Simulation summary

hexagonal lanthanum sesquioxide, Si incorporated on the La sublattice, spin state with total moment 1 μB for defect charge 0 and 0 μB for defect charge -1, metastable form of the defect at charge -1 by HSE06 (remark: one charge is never the lowest (negative U); depends on the cell's size) => mass-weighted lattice relaxation ΔQ between the 0 and -1 charge states 2.45 amu^½ Å, maximum atomic displacement between charge states 0 and -1 0.08 Å
HfZrO<sub>4</sub> (hafnium zirconate) (No. 7), F incorporated on the O sublattice adjacent to F incorporated on the O sublattice, polar orthorhombic phase, Hf and Zr in alternate (001) planes, charge +1, spin 1/2, on the O site with 1 Hf and 2 Zr at a mean 2.11 Å and the O site with 2 Hf and 1 Zr at a mean 2.11 Å, about C1 symmetry, nucleus: F with 2 Hf at 2.14 to 2.28 Å and 1 Zr at 2.33 Å, part of the defect, 2.33 Å from the atom with the most spin by r²SCAN on HSE06 geometries (remark: this charge is never the stable one) => Voronoi spin population of the atom 0.009 electrons
H-terminated Ge(100)-(2×1) (one H per dimer atom), etch step F2(g) → F (on a further Ge) + F (on the site's neighbour H), with the surface's Ge-H (the named bond) parted, which frees HF (the first reaction of F2 near the Ge-H end group's bond of (*Ge)2(*GeH)GeH), 1.28 nm² surface cell by r²SCAN+rVV10 (remark: not checked against measurements) => E<sub>rxn</sub> (product minus isolated reactants) -4.42 eV
Langmuir–Hinshelwood step CH<sub>3</sub>OH* + F* → CH<sub>3</sub>O* + HF* on the (211) surface of Ir precovered with 12.8 F per nm², surface cell area 1.09 nm² by harmonic transition-state theory on optB88-vdW//rev-vdW-DF2 (remark: the same calculation in rev-vdW-DF2 missed its lab check on clean surfaces' barriers; the layer rearranges into a higher form than its reference, and a lower one may exist) => 200 °C forward rate constant per site at unit coverages, log10(k/s⁻¹) 5.9, 300 °C forward rate constant per site at unit coverages, log10(k/s⁻¹) 7.2, 400 °C forward rate constant per site at unit coverages, log10(k/s⁻¹) 8.1
cubic RuSi (ruthenium monosilicide) (No. 221), Nb incorporated on the Ru sublattice by r2SCAN => net Bader charge of niobium 0.64 e, Nb magnetic moment 0 Bohr magnetons, relaxation volume 5.2 Å³, closest Nb-Si contact 2.55 Å, closest Nb-Ru contact 3.00 Å
product complex of the gas-phase protolysis Rh(MeCp)(chd) + N2H4 → Rh(NH2NH)(chd) + MeCpH, singlet; MeCpH: 1-methylcyclopentadiene, chd: 1,3-cyclohexadiene by PBE0-D3(BJ)//ωB97X-D3(BJ) (remark: not checked against measurements) => 298 K enthalpy referenced to the isolated reactants 90.6 kJ/mol
gaseous Zr(NHMe)(NMe2)3, name: tris(dimethylamido)(methylamido)zirconium by ωB97M-V//ωB97X-D3(BJ) => N 2p character of the orbital vacated on vertical ionization 75 %, H 1s character of the orbital vacated on vertical ionization 18 %, root-mean-square radius of the orbital emptied on vertical ionisation 2.1 Å
Cu substituting for Sc at the coincidence interface of Al3Sc(111) with N-terminated wurtzite AlN(000-1), one solute atom per 1.16 nm², matched at 4:13 surface cells, rotated by 13.9°, AlN strained by 3.2% and 3.2% by RPBE (remark: not checked against measurements; an idealized interface, with no sites tried inside the AlN) => solute binding energy at the most stable site relative to a substitutional site in bulk Al<sub>3</sub>Sc, negative if bound -1.33 eV